Compound, Symmetry, Case, Theory, Density of states N(E) averaged over approximately EF ± 0.2 eV [states/eV per atom], Degree of spin polarisation around EF [%], Largest on-site spin moment [Bohr magnetons]
(0 0 1) orthorhombic Fe₃N₂ surface, #62, thickness t = 5.5 Å, DFT (PBEsol), 0.719, -59.52, 2.114